{"compound": "Zr5TiN6", "space_group": "C2/m", "system": "Hf substitutional on Zr (site 1 of 3), 1 of 15 replaced", "method": "HSE06", "remark": "doubtful: it includes the strain energy of another functional's geometry", "substitution energy [eV]": 0.09}
{"compound": "Pd6ZnBi", "space_group": "P4/mmm", "system": "Mg substitutional on Bi, 1 of 4 replaced", "method": "r²SCAN", "substitution energy [eV]": -0.70}
{"compound": "BaMoO3", "space_group": "R-3m", "system": "Ce substitutional on Ba, 1 of 7 replaced", "method": "OFR2", "substitution energy [eV]": 0.85}
{"compound": "SrB4O7 (strontium tetraborate)", "space_group": "Pmn21", "system": "H substitutional on O (site 3 of 4), 1 of 28 replaced", "method": "r²SCAN+D3(BJ)-ATM", "remark": "doubtful: it includes the strain energy of another functional's geometry", "substitution energy [eV]": 7.36}
{"compound": "Y5Co2Pt", "space_group": "Fmmm", "system": "Ni substitutional on Co, 1 of 8 replaced", "method": "BLYP", "remark": "doubtful: it includes the strain energy of another functional's geometry", "substitution energy [eV]": -0.31}
{"compound": "B1 indium phosphide", "system": "Ta substitutional on In, 1 of 16 replaced", "method": "HSE06", "remark": "doubtful: it includes the strain energy of another functional's geometry", "substitution energy [eV]": -1.02}
{"compound": "ZrNi2Si2", "space_group": "I4/mmm", "system": "Mg substitutional on Ni, 1 of 10 replaced", "method": "vdW-DF-cx", "remark": "doubtful: it includes the strain energy of another functional's geometry", "substitution energy [eV]": 1.81}
{"compound": "TiVW4N6", "space_group": "Pm", "system": "O substitutional on N (site 4 of 6), 1 of 12 replaced", "method": "PBEsol", "substitution energy [eV]": 0.02}
{"compound": "NbAu2", "space_group": "P6/mmm", "system": "Ge substitutional on Nb, 1 of 9 replaced", "method": "HSE06", "remark": "doubtful", "substitution energy [eV]": 1.62}
{"compound": "Hf4CuP", "space_group": "P4/mcc", "system": "Pd substitutional on Cu, 1 of 4 replaced", "method": "HSE06", "substitution energy [eV]": -1.32}
{"compound": "KBaSb", "space_group": "P63/mmc", "system": "Rb substitutional on Ba, 1 of 12 replaced", "method": "r²SCAN", "remark": "doubtful", "substitution energy [eV]": 1.70}
{"compound": "Ag2FeSnSe4", "space_group": "Pmn21", "system": "Pb substitutional on Sn, 1 of 4 replaced", "method": "r²SCAN+rVV10", "remark": "doubtful: it includes the strain energy of another functional's geometry", "substitution energy [eV]": 0.46}
{"compound": "PbZr3O7", "space_group": "P21/m", "system": "P substitutional on O (site 6 of 7), 1 of 28 replaced", "method": "PBEsol", "substitution energy [eV]": 7.79}
{"compound": "ScRh2Ni", "space_group": "P4/mmm", "system": "Cu substitutional on Ni, 1 of 8 replaced", "method": "SevenNet-l3i5 (machine-learned potential)", "substitution energy [eV]": 0.13}
{"compound": "SrPb3S4", "space_group": "Cmmm", "system": "Cl substitutional on S (next to 5 Pb and 1 Sr), 1 of 16 replaced", "method": "HSE06", "remark": "doubtful: it includes the strain energy of another functional's geometry", "substitution energy [eV]": 0.16}
{"compound": "Cr5B2P", "space_group": "Fmmm", "system": "Sb substitutional on Cr (9-fold site), 1 of 20 replaced", "method": "HSE06", "remark": "doubtful: it includes the strain energy of another functional's geometry", "substitution energy [eV]": 4.25}
{"compound": "β-strontium orthosilicate", "space_group": "P21/c", "system": "Ba substitutional on Sr (8-fold site), 1 of 8 replaced", "method": "PBEsol+D3(BJ)", "remark": "doubtful: it includes the strain energy of another functional's geometry", "substitution energy [eV]": 0.51}
{"compound": "Ba2SrS3", "space_group": "P-3m1", "system": "Ca substitutional on Ba, 1 of 18 replaced", "method": "r²SCAN+D3(BJ)-ATM+SOC", "remark": "doubtful: it includes the strain energy of another functional's geometry", "substitution energy [eV]": 0.32}
{"compound": "Co3Cu2", "space_group": "Cm", "system": "Zn substituting for Cu (next to 10 Co and 2 Cu), 1 in 12", "method": "r²SCAN", "substitution energy [eV]": -0.23}
{"compound": "CoPtF6", "space_group": "R-3", "system": "Ni substitutional on Co, 1 of 4 replaced", "method": "SCAN+rVV10", "remark": "doubtful: it includes the strain energy of another functional's geometry", "substitution energy [eV]": -0.10}
{"compound": "Sr2CoAuN", "space_group": "P4/mmm", "system": "Ag substituting for Au, 1 in 6", "method": "HSE06", "remark": "doubtful: it includes the strain energy of another functional's geometry", "substitution energy [eV]": 0.94}
{"compound": "ordered Sc0.625Ga0.375N", "space_group": "P2/m", "system": "In substitutional on Ga (site 2 of 2), 1 of 6 replaced", "method": "PET-OMAD-S+D3(BJ) (machine-learned potential)", "substitution energy [eV]": 0.95}
{"compound": "Cu2ZnSiS2Te2", "space_group": "Fmm2", "system": "I substitutional on Te, 1 of 8 replaced", "method": "SevenNet-0 (machine-learned potential)", "substitution energy [eV]": -0.04}
{"compound": "TiCoPtGa", "space_group": "R3m", "system": "Si substitutional on Ga, 1 of 8 replaced", "method": "r²SCAN", "substitution energy [eV]": 0.20}